Relaxed structures from a DFT study of interstitial Ag at the 90° Shockley partial in Si (Fd-3m)

They can include metastable forms and reference structures, such as a clean host or a free molecule. Learned potentials proposed many of the starting structures, and made any amorphous part.

The defect in the dipole's cell (AgSi576, charge +1), relaxed in r2SCAN:
577
Lattice="18.8433 -18.9121 -0.0004 21.0148 18.9121 -0.0003 0 0 15.3992" pbc="T T T"
Si 16.464 -12.982 0.048
Si 23.085 -12.991 0.044
Si 18.678 -12.197 0.041
Si 25.257 -12.158 0.035
Si 11.933 -9.841 0.033
Si 14.172 -9.043 0
Si 9.705 -5.784 0.048
Si 30.747 3.408 0.049
Si 30.722 5.818 0.037
Si 32.957 6.674 0.049
Si 26.252 9.064 0
Si 28.491 9.865 0.03
Si 15.173 12.166 0.03
Si 21.755 12.213 0.041
Si 17.347 12.995 0.041
Si 21.012 -16.15 0.105
Si 16.577 -15.341 0.091
Si 7.474 -6.649 0.053
Si 9.695 -3.369 0.069
Si 31.785 -2.914 0.102
Si 5.068 -2.746 0.111
Si 35.385 2.762 0.097
Si 8.648 2.898 0.128
Si 4.344 3.569 0.103
Si 23.969 13 0.05
Si 17.254 15.346 0.093
Si 23.872 15.36 0.096
Si 19.428 16.16 0.102
Si 37.97 -0.394 0.188
Si 2.485 0.405 0.198
Si 35.721 0.407 0.238
Si 4.741 -0.391 0.264
Si 31.362 -0.636 0.487
Si 9.09 0.62 0.533
Si 29.04 -0.65 1.388
Si 11.359 0.629 1.422
Si 15.739 -0.395 1.686
Si 22.386 -0.386 1.739
Si 18 0.397 1.748
Si 24.638 0.415 1.659
Si 26.369 -5.927 1.839
Si 26.425 -3.587 1.797
Si 13.146 -3.471 1.822
Si 19.892 -3.541 1.821
Si 28.648 -2.922 1.798
Si 15.446 -2.74 1.815
Si 22.126 -2.737 1.808
Si 18.281 2.745 1.811
Si 24.943 2.757 1.807
Si 11.776 2.91 1.782
Si 27.236 3.492 1.805
Si 13.99 3.596 1.799
Si 20.516 3.553 1.822
Si 14.053 5.934 1.839
Si 15.299 -9.828 1.929
Si 21.947 -9.843 1.916
Si 28.521 -9.798 1.862
Si 17.53 -9.049 1.917
Si 24.144 -9.038 1.904
Si 30.741 -6.789 1.856
Si 17.558 -6.688 1.873
Si 24.161 -6.694 1.862
Si 13.084 -5.851 1.878
Si 19.79 -5.899 1.863
Si 20.627 5.911 1.863
Si 27.327 5.872 1.877
Si 29.585 6.643 1.943
Si 16.258 6.703 1.861
Si 22.859 6.704 1.873
Si 9.687 6.798 1.857
Si 16.282 9.047 1.903
Si 22.896 9.067 1.917
Si 11.905 9.807 1.862
Si 18.478 9.853 1.916
Si 25.128 9.851 1.93
Si 17.705 -16.14 2.028
Si 19.9 -15.346 2.022
Si 13.106 -12.996 1.982
Si 19.79 -12.991 1.972
Si 15.333 -12.197 1.969
Si 21.987 -12.197 1.963
Si 10.815 -9.021 1.959
Si 10.826 -6.616 1.961
Si 32.922 -5.986 1.962
Si 6.318 -5.883 1.984
Si 32.867 -3.653 2.022
Si 6.245 -3.511 2.023
Si 35.008 -2.782 2.035
Si 8.466 -2.647 2.03
Si 32.042 2.72 1.98
Si 5.441 2.769 2.039
Si 34.258 3.55 2.024
Si 7.569 3.661 2.041
Si 7.509 5.993 1.966
Si 29.607 9.046 1.957
Si 18.444 12.207 1.962
Si 25.106 12.222 1.97
Si 20.641 13.003 1.972
Si 20.539 15.359 2.022
Si 22.735 16.153 2.029
Si 1.417 -0.399 2.117
Si 39.025 0.412 2.115
Si 34.731 -0.432 2.208
Si 5.808 0.423 2.213
Si 32.474 0.294 2.295
Si 8.087 -0.31 2.393
Ag 30.144 1.135 2.946
Si 12.372 -0.303 3.417
Si 27.86 0.277 3.521
Si 25.607 -0.433 3.588
Si 14.665 0.406 3.587
Si 29.645 -3.76 3.749
Si 16.548 -3.537 3.747
Si 23.174 -3.547 3.74
Si 25.395 -2.776 3.718
Si 18.809 -2.75 3.743
Si 12.024 -2.645 3.739
Si 19.074 -0.399 3.679
Si 21.327 0.411 3.68
Si 14.995 2.749 3.715
Si 21.6 2.762 3.745
Si 17.217 3.54 3.739
Si 23.86 3.555 3.748
Si 10.774 3.758 3.733
Si 18.638 -9.84 3.847
Si 25.225 -9.825 3.834
Si 20.852 -9.051 3.836
Si 27.422 -9.052 3.789
Si 14.197 -6.663 3.808
Si 20.875 -6.695 3.793
Si 27.422 -6.733 3.769
Si 29.644 -6.065 3.772
Si 16.452 -5.9 3.793
Si 23.088 -5.899 3.782
Si 28.262 2.691 3.772
Si 17.322 5.897 3.782
Si 23.964 5.916 3.794
Si 10.78 6.063 3.771
Si 12.998 6.739 3.768
Si 19.536 6.701 3.793
Si 26.218 6.682 3.81
Si 13.002 9.059 3.789
Si 19.571 9.059 3.836
Si 15.199 9.834 3.833
Si 21.785 9.853 3.847
Si 16.577 -15.342 3.949
Si 16.462 -12.983 3.902
Si 23.084 -12.991 3.895
Si 18.677 -12.199 3.892
Si 25.257 -12.159 3.885
Si 11.932 -9.839 3.884
Si 14.172 -9.043 3.851
Si 7.474 -6.651 3.903
Si 9.705 -5.785 3.898
Si 9.695 -3.369 3.919
Si 30.783 3.444 3.938
Si 30.71 5.849 3.885
Si 32.96 6.674 3.904
Si 26.253 9.063 3.851
Si 28.492 9.863 3.884
Si 15.172 12.168 3.884
Si 21.755 12.213 3.891
Si 17.347 12.995 3.896
Si 23.969 13.001 3.901
Si 23.873 15.36 3.946
Si 21.012 -16.151 3.956
Si 31.777 -2.911 3.959
Si 5.068 -2.746 3.961
Si 2.486 0.405 4.048
Si 35.385 2.763 3.976
Si 8.648 2.898 3.978
Si 4.344 3.569 3.953
Si 17.253 15.346 3.959
Si 19.426 16.161 3.956
Si 4.742 -0.391 4.114
Si 37.967 -0.392 4.053
Si 35.717 0.41 4.133
Si 31.362 -0.645 4.411
Si 9.09 0.62 4.383
Si 29.025 -0.648 5.31
Si 11.359 0.629 5.272
Si 15.739 -0.395 5.536
Si 22.385 -0.388 5.608
Si 18 0.396 5.598
Si 24.638 0.412 5.566
Si 11.776 2.91 5.631
Si 13.99 3.596 5.648
Si 28.52 -9.798 5.712
Si 30.739 -6.791 5.71
Si 17.557 -6.69 5.724
Si 24.158 -6.698 5.713
Si 13.085 -5.851 5.729
Si 19.789 -5.901 5.715
Si 26.364 -5.934 5.691
Si 26.415 -3.597 5.656
Si 13.147 -3.471 5.672
Si 19.891 -3.542 5.674
Si 28.635 -2.93 5.652
Si 15.447 -2.74 5.666
Si 22.126 -2.738 5.665
Si 18.281 2.745 5.661
Si 24.951 2.758 5.674
Si 27.244 3.512 5.738
Si 20.515 3.553 5.674
Si 14.053 5.934 5.689
Si 20.627 5.911 5.714
Si 27.33 5.886 5.74
Si 16.258 6.704 5.711
Si 22.859 6.705 5.725
Si 9.686 6.798 5.707
Si 11.905 9.805 5.712
Si 13.098 -13.007 5.837
Si 19.79 -12.991 5.823
Si 15.325 -12.202 5.82
Si 21.987 -12.198 5.814
Si 15.296 -9.833 5.781
Si 21.946 -9.845 5.766
Si 17.528 -9.052 5.767
Si 10.815 -9.02 5.812
Si 24.142 -9.041 5.755
Si 10.827 -6.615 5.811
Si 32.917 -5.982 5.812
Si 6.318 -5.883 5.834
Si 7.508 5.992 5.816
Si 29.592 6.64 5.819
Si 16.282 9.047 5.753
Si 29.609 9.045 5.811
Si 22.896 9.067 5.767
Si 18.478 9.852 5.766
Si 25.128 9.851 5.781
Si 18.445 12.206 5.815
Si 25.106 12.222 5.82
Si 20.641 13.003 5.822
Si 17.707 -16.14 5.883
Si 19.902 -15.346 5.874
Si 32.861 -3.648 5.885
Si 6.245 -3.511 5.873
Si 34.991 -2.76 5.887
Si 8.466 -2.647 5.88
Si 31.987 2.678 5.895
Si 5.44 2.769 5.889
Si 34.206 3.536 5.884
Si 7.569 3.661 5.89
Si 20.539 15.359 5.873
Si 22.735 16.153 5.88
Si 1.42 -0.399 5.969
Si 39.031 0.413 5.971
Si 34.626 -0.413 6.065
Si 5.808 0.423 6.063
Si 8.087 -0.31 6.243
Si 32.347 0.336 6.251
Si 12.372 -0.303 7.266
Si 28.033 0.312 7.292
Si 25.74 -0.401 7.446
Si 14.665 0.407 7.437
Si 19.069 -0.399 7.533
Si 21.32 0.411 7.539
Si 27.422 -9.052 7.639
Si 20.881 -6.69 7.644
Si 27.423 -6.733 7.621
Si 29.644 -6.063 7.624
Si 16.451 -5.9 7.644
Si 23.096 -5.889 7.634
Si 29.652 -3.76 7.597
Si 16.547 -3.538 7.597
Si 23.194 -3.533 7.593
Si 18.807 -2.751 7.595
Si 25.416 -2.744 7.572
Si 12.024 -2.644 7.589
Si 14.995 2.75 7.565
Si 28.405 2.652 7.611
Si 21.597 2.762 7.597
Si 17.217 3.54 7.589
Si 23.856 3.554 7.606
Si 10.773 3.758 7.582
Si 17.322 5.896 7.631
Si 23.965 5.917 7.646
Si 10.78 6.063 7.62
Si 12.998 6.739 7.618
Si 19.536 6.7 7.644
Si 13.002 9.058 7.639
Si 23.085 -12.991 7.745
Si 18.675 -12.199 7.741
Si 25.257 -12.159 7.735
Si 11.931 -9.843 7.735
Si 18.639 -9.84 7.697
Si 25.225 -9.826 7.685
Si 14.17 -9.045 7.701
Si 20.854 -9.048 7.686
Si 14.197 -6.664 7.658
Si 9.706 -5.784 7.748
Si 30.721 5.804 7.749
Si 26.217 6.69 7.669
Si 19.571 9.058 7.686
Si 26.252 9.068 7.705
Si 15.198 9.835 7.682
Si 21.785 9.853 7.697
Si 28.493 9.864 7.736
Si 15.17 12.169 7.732
Si 21.755 12.213 7.741
Si 17.343 13.001 7.743
Si 21.013 -16.151 7.807
Si 16.567 -15.344 7.799
Si 16.46 -12.985 7.751
Si 7.475 -6.65 7.754
Si 9.695 -3.369 7.769
Si 31.775 -2.884 7.819
Si 5.069 -2.746 7.811
Si 35.374 2.761 7.819
Si 8.648 2.898 7.827
Si 30.733 3.389 7.774
Si 4.345 3.569 7.804
Si 32.952 6.67 7.755
Si 23.97 13 7.751
Si 17.245 15.354 7.802
Si 23.873 15.36 7.796
Si 19.422 16.162 7.804
Si 37.951 -0.393 7.896
Si 2.488 0.405 7.9
Si 4.743 -0.391 7.965
Si 35.694 0.404 7.964
Si 31.332 -0.606 8.233
Si 9.09 0.62 8.232
Si 29.064 -0.62 9.134
Si 11.359 0.629 9.121
Si 15.738 -0.395 9.387
Si 24.667 0.407 9.392
Si 26.368 -5.926 9.54
Si 26.43 -3.588 9.502
Si 13.146 -3.471 9.522
Si 19.895 -3.541 9.523
Si 28.645 -2.902 9.489
Si 15.446 -2.74 9.516
Si 22.131 -2.735 9.513
Si 22.406 -0.386 9.45
Si 17.998 0.397 9.451
Si 18.28 2.745 9.512
Si 24.969 2.752 9.517
Si 11.775 2.911 9.481
Si 27.271 3.487 9.534
Si 13.989 3.596 9.498
Si 20.515 3.553 9.526
Si 14.052 5.934 9.539
Si 15.296 -9.835 9.63
Si 21.947 -9.843 9.616
Si 28.52 -9.799 9.562
Si 17.527 -9.052 9.617
Si 24.143 -9.038 9.605
Si 30.74 -6.793 9.56
Si 17.558 -6.69 9.574
Si 24.163 -6.694 9.563
Si 13.084 -5.851 9.579
Si 19.791 -5.9 9.564
Si 20.627 5.911 9.564
Si 27.338 5.868 9.581
Si 16.257 6.703 9.56
Si 22.859 6.705 9.576
Si 9.687 6.797 9.557
Si 16.282 9.047 9.601
Si 22.897 9.067 9.618
Si 11.905 9.804 9.563
Si 18.477 9.854 9.614
Si 25.127 9.853 9.633
Si 17.703 -16.14 9.73
Si 19.899 -15.347 9.723
Si 13.096 -13.012 9.685
Si 19.789 -12.991 9.672
Si 15.322 -12.205 9.67
Si 21.986 -12.197 9.663
Si 10.815 -9.021 9.661
Si 10.827 -6.616 9.661
Si 32.917 -5.983 9.661
Si 6.318 -5.882 9.684
Si 32.859 -3.651 9.73
Si 6.246 -3.511 9.723
Si 34.988 -2.759 9.736
Si 8.466 -2.647 9.73
Si 31.965 2.662 9.73
Si 5.442 2.769 9.739
Si 34.187 3.528 9.724
Si 7.57 3.661 9.74
Si 7.509 5.992 9.666
Si 29.595 6.636 9.66
Si 29.61 9.04 9.66
Si 18.443 12.208 9.661
Si 25.106 12.223 9.671
Si 20.64 13.004 9.671
Si 20.537 15.36 9.72
Si 22.733 16.153 9.728
Si 1.415 -0.399 9.816
Si 39.022 0.411 9.814
Si 34.624 -0.412 9.91
Si 5.81 0.423 9.912
Si 8.088 -0.31 10.093
Si 32.344 0.324 10.086
Si 12.37 -0.303 11.116
Si 28.043 0.317 11.119
Si 25.749 -0.396 11.288
Si 14.662 0.407 11.286
Si 29.65 -3.752 11.437
Si 16.548 -3.538 11.447
Si 23.199 -3.53 11.44
Si 18.809 -2.75 11.444
Si 25.421 -2.739 11.416
Si 12.023 -2.645 11.439
Si 19.076 -0.399 11.38
Si 21.331 0.411 11.38
Si 14.993 2.75 11.415
Si 28.4 2.658 11.447
Si 21.605 2.761 11.444
Si 17.214 3.541 11.438
Si 23.868 3.552 11.448
Si 10.774 3.757 11.432
Si 18.64 -9.839 11.547
Si 25.226 -9.825 11.534
Si 27.422 -9.051 11.489
Si 20.854 -9.047 11.535
Si 14.197 -6.664 11.508
Si 20.883 -6.689 11.493
Si 27.424 -6.731 11.469
Si 29.643 -6.056 11.471
Si 16.451 -5.9 11.493
Si 23.098 -5.886 11.482
Si 17.321 5.897 11.48
Si 23.968 5.914 11.494
Si 10.78 6.062 11.47
Si 12.998 6.738 11.469
Si 19.535 6.702 11.492
Si 26.223 6.68 11.51
Si 13.002 9.058 11.489
Si 19.57 9.059 11.534
Si 15.199 9.831 11.53
Si 21.784 9.854 11.546
Si 16.563 -15.345 11.645
Si 16.46 -12.986 11.599
Si 23.085 -12.991 11.594
Si 18.675 -12.199 11.591
Si 25.257 -12.158 11.585
Si 11.931 -9.844 11.584
Si 14.17 -9.045 11.55
Si 7.474 -6.65 11.603
Si 9.705 -5.784 11.598
Si 9.695 -3.369 11.618
Si 30.73 3.386 11.613
Si 30.72 5.802 11.594
Si 32.951 6.669 11.602
Si 26.255 9.061 11.551
Si 28.493 9.864 11.582
Si 15.172 12.163 11.577
Si 21.755 12.213 11.589
Si 17.343 13 11.592
Si 23.969 13.002 11.6
Si 17.246 15.353 11.649
Si 23.873 15.361 11.645
Si 21.014 -16.15 11.654
Si 31.777 -2.889 11.666
Si 5.069 -2.746 11.66
Si 37.952 -0.393 11.744
Si 2.488 0.405 11.745
Si 35.367 2.759 11.66
Si 8.648 2.897 11.678
Si 4.346 3.569 11.652
Si 19.422 16.162 11.653
Si 4.743 -0.391 11.812
Si 35.696 0.403 11.808
Si 31.334 -0.611 12.067
Si 9.09 0.62 12.083
Si 29.064 -0.619 12.965
Si 11.358 0.629 12.972
Si 15.737 -0.395 13.234
Si 24.67 0.408 13.234
Si 26.431 -3.587 13.347
Si 28.645 -2.899 13.333
Si 22.407 -0.385 13.298
Si 17.996 0.397 13.294
Si 11.775 2.91 13.332
Si 13.989 3.596 13.349
Si 28.52 -9.799 13.411
Si 30.738 -6.79 13.406
Si 17.559 -6.689 13.423
Si 24.163 -6.693 13.411
Si 13.084 -5.851 13.427
Si 19.791 -5.899 13.413
Si 26.369 -5.925 13.389
Si 13.146 -3.471 13.371
Si 19.897 -3.54 13.372
Si 15.445 -2.74 13.364
Si 22.133 -2.734 13.36
Si 18.278 2.746 13.358
Si 24.97 2.753 13.367
Si 27.274 3.487 13.378
Si 20.512 3.554 13.368
Si 14.053 5.934 13.389
Si 20.626 5.912 13.412
Si 27.338 5.868 13.43
Si 16.257 6.704 13.411
Si 22.859 6.705 13.421
Si 9.686 6.797 13.407
Si 11.904 9.806 13.412
Si 13.097 -13.011 13.531
Si 19.791 -12.99 13.521
Si 15.324 -12.204 13.518
Si 21.988 -12.196 13.512
Si 15.296 -9.834 13.479
Si 21.948 -9.842 13.465
Si 17.528 -9.052 13.466
Si 10.815 -9.02 13.509
Si 24.144 -9.037 13.454
Si 10.827 -6.616 13.51
Si 32.92 -5.993 13.507
Si 6.317 -5.882 13.533
Si 7.508 5.992 13.516
Si 29.594 6.64 13.502
Si 16.282 9.047 13.452
Si 29.609 9.043 13.507
Si 22.896 9.067 13.465
Si 18.477 9.853 13.464
Si 25.127 9.852 13.479
Si 18.444 12.206 13.509
Si 25.106 12.222 13.519
Si 20.641 13.003 13.52
Si 17.708 -16.139 13.573
Si 19.902 -15.345 13.57
Si 32.866 -3.665 13.567
Si 6.245 -3.511 13.572
Si 34.991 -2.763 13.583
Si 8.466 -2.647 13.58
Si 31.967 2.663 13.566
Si 5.441 2.769 13.588
Si 34.189 3.529 13.569
Si 7.569 3.661 13.59
Si 20.539 15.358 13.568
Si 22.735 16.153 13.577
Si 1.421 -0.399 13.663
Si 39.031 0.413 13.657
Si 34.629 -0.416 13.754
Si 5.807 0.423 13.762
Si 8.086 -0.31 13.943
Si 32.351 0.323 13.914
Si 12.372 -0.303 14.966
Si 28.042 0.324 14.95
Si 25.747 -0.397 15.131
Si 14.665 0.406 15.136
Si 19.068 -0.399 15.225
Si 21.319 0.411 15.22
Si 27.422 -9.052 15.338
Si 20.883 -6.688 15.342
Si 27.423 -6.732 15.318
Si 29.642 -6.058 15.32
Si 16.451 -5.9 15.342
Si 23.098 -5.886 15.331
Si 29.648 -3.752 15.283
Si 16.547 -3.537 15.295
Si 23.198 -3.53 15.289
Si 18.807 -2.75 15.291
Si 25.421 -2.74 15.262
Si 12.023 -2.645 15.289
Si 14.995 2.749 15.265
Si 28.408 2.662 15.297
Si 21.594 2.762 15.289
Si 17.217 3.54 15.288
Si 23.851 3.555 15.286
Si 10.773 3.758 15.282
Si 17.322 5.897 15.331
Si 23.964 5.916 15.341
Si 10.78 6.063 15.32
Si 12.998 6.739 15.318
Si 19.536 6.701 15.342
Si 13.002 9.059 15.338
Si 18.641 -9.838 15.396
Si 25.225 -9.825 15.383
Si 20.855 -9.046 15.385
Si 14.197 -6.663 15.357
Si 26.218 6.684 15.354
Si 19.571 9.059 15.385
Si 15.199 9.832 15.382
Si 21.785 9.853 15.396
